DFT results

monoclinic InAlB2N4 (Pm) (same cell size and shape as GaAlB2N4) was studied in evGW@r2SCAN, where its calculated band-gap energy equals 4.54 eV.